bixbyite In2O3 (Ia-3), Al on In's site, charge +1, spin 1/2, on the In site with 6 O at a mean 2.19 Å, about C2 symmetry, nucleus: In with 6 O at 2.17 to 2.25 Å, 4.84 Å from the atom with the most spin, mean of 2 alike by DD-PBE0 on HSE06 geometries -> NQCC of ¹¹⁵In 160 MHz, Voronoi atomic spin population ρ 0.000 electrons